First-principles data

[MS2] Ga4Al2AsP5 (P1) (remark: doubtful: it includes the strain energy of another functional's geometry): energy of mixing ΔE_mix (reference states: Ga₂AlP₃ and Ga₂AlAs₃, both in space group Cc) = 5.860 meV atom⁻¹